Calculated properties

1. TiNiAl2 (I4/mmm): GGA-PBE N(E) within ~0.2 eV of E_F 1.030 states/eV per atom, average v_F 2.170 10⁵ m/s, spin polarization near the Fermi level 13.85 %, maximum site-projected spin moment 0.677 μB
2. CuRuMoNi (F-43m): r2SCAN meta-GGA N(E) within ~0.2 eV of E_F 1.027 states/eV per atom, average v_F 2.609 10⁵ m/s
3. MnFeNi2 (I-4m2): r2SCAN meta-GGA (remark: not the ground state) N(E) within ~0.2 eV of E_F 0.428 states/eV per atom, average v_F 4.694 10⁵ m/s, spin polarization near the Fermi level -34.15 %, maximum site-projected spin moment 3.535 μB
4. Fe3Mn (Pm-3m): GGA-PBEsol (remark: doubtful) N(E) within ~0.2 eV of E_F 1.578 states/eV per atom, average v_F 2.979 10⁵ m/s, Voigt–Reuss–Hill shear modulus 174.6 GPa, Young's modulus (Voigt–Reuss–Hill average) 443.1 GPa, single-crystal elastic constant C11 452.9 GPa, single-crystal elastic constant C12 252.4 GPa
5. rock-salt indium mononitride, (001) biaxial strain, ε = +0.8%: GGA-PBEsol (remark: doubtful) N(E) within ~0.2 eV of E_F 0.010 states/eV per atom
6. TiWN2 (R-3m), with the lattice vectors of TiNbN2: GGA-PBE N(E) within ~0.2 eV of E_F 0.565 states/eV per atom, average v_F 5.802 10⁵ m/s
7. niobium(IV) selenide, 2D form, +1.5% in-plane uniaxial strain perpendicular to the shortest lattice vector, other dimensions fixed: GGA-PBEsol N(E) within ~0.2 eV of E_F 0.914 states/eV per atom
8. FeNiBAs (Pm), P = 6 GPa: GGA-PBE (remark: doubtful: the cell isn't fully relaxed) N(E) within ~0.2 eV of E_F 0.586 states/eV per atom, spin polarization near the Fermi level -41.27 %, maximum site-projected spin moment 1.598 μB
9. NbWTe4 (P-6m2): r2SCAN meta-GGA N(E) within ~0.2 eV of E_F 0.523 states/eV per atom
10. CaGeSe3, 2D form: r2SCAN meta-GGA N(E) within ~0.2 eV of E_F 0.754 states/eV per atom
11. B2 ScRu (Pm-3m), P = 16 GPa: GGA-PBE N(E) within ~0.2 eV of E_F 0.791 states/eV per atom, average v_F 5.792 10⁵ m/s
12. Cd2C (Fm-3m): AM05 N(E) within ~0.2 eV of E_F 0.121 states/eV per atom
13. CdSe (Fm-3m): WC (remark: doubtful) N(E) within ~0.2 eV of E_F 0.162 states/eV per atom
14. Ti2NCl (P-6m2), with the lattice vectors of Ti2NBr: WC N(E) within ~0.2 eV of E_F 0.706 states/eV per atom, average v_F 2.236 10⁵ m/s
15. Ba2CuSe3 (P-6), P = 4.5 GPa: r2SCAN+SOC (remark: doubtful: the average over energy may be far from the value at the Fermi level itself, and can even change the other way) N(E) within ~0.2 eV of E_F 0.955 states/eV per atom
16. TaWIr2 (P4/mmm): GGA-PBE N(E) within ~0.2 eV of E_F 0.625 states/eV per atom, average v_F 6.216 10⁵ m/s
17. nickel disilicide (Fm-3m), under +2.25% shear between [001] and [110]: revPBE N(E) within ~0.2 eV of E_F 0.307 states/eV per atom, average v_F 6.746 10⁵ m/s
18. Li3Ga (Fm-3m), with the lattice vectors of Li3Ag: PBE+D3 N(E) within ~0.2 eV of E_F 0.381 states/eV per atom, average v_F 8.377 10⁵ m/s
19. titanium(IV) telluride, 2D form: PW91 N(E) within ~0.2 eV of E_F 0.475 states/eV per atom
20. Ba2TiTaO6 (P4/mmm), (001) biaxial strain, ε = -0.75%: GGA-PBE N(E) within ~0.2 eV of E_F 0.233 states/eV per atom, strain energy E_s 1.891 meV/atom, average in-plane stress (σ_xx + σ_yy)/2 (tensile > 0) -2.739 GPa
21. TaNb3C4 (Imm2): r2SCAN meta-GGA N(E) within ~0.2 eV of E_F 0.791 states/eV per atom
22. Nb2SSe3 (P3m1): DFT-LDA N(E) within ~0.2 eV of E_F 0.866 states/eV per atom
23. PbZn4S5 (I4/mmm): GGA-PBEsol (remark: doubtful) N(E) within ~0.2 eV of E_F 0.119 states/eV per atom
24. ScVBr6 (P-31m): PBE+D3(BJ) N(E) within ~0.2 eV of E_F 0.743 states/eV per atom, spin polarization near the Fermi level 100 %, maximum site-projected spin moment 1.727 μB
25. BaMgBiCl (P4/nmm): DFT-LDA N(E) within ~0.2 eV of E_F 0.282 states/eV per atom
26. TiSnSe4 (P-3m1), (0001) biaxial strain, ε = +1.5%: GGA-PBE N(E) within ~0.2 eV of E_F 0.205 states/eV per atom
27. L12 NbRu3, (001) biaxial strain, ε = -2.4%: GGA-PBE N(E) within ~0.2 eV of E_F 1.148 states/eV per atom, average v_F 4.625 10⁵ m/s, strain energy E_s 19.38 meV/atom, average in-plane stress (σ_xx + σ_yy)/2 (tensile > 0) -9.187 GPa
28. nickel monoselenide, 2D form: PBE+SOC N(E) within ~0.2 eV of E_F 1.290 states/eV per atom
29. TaTi2RuSi4 (Pmmm): MS2 N(E) within ~0.2 eV of E_F 0.540 states/eV per atom
30. Mo3Ga (Pm-3n), on the lattice of Cr3Ga: GGA-PBE N(E) within ~0.2 eV of E_F 0.265 states/eV per atom
31. AuGaAl (F-43m): GGA-PBE N(E) within ~0.2 eV of E_F 0.304 states/eV per atom, average v_F 11.06 10⁵ m/s
32. SnBeSe2 (R-3m): r2SCAN meta-GGA N(E) within ~0.2 eV of E_F 0.128 states/eV per atom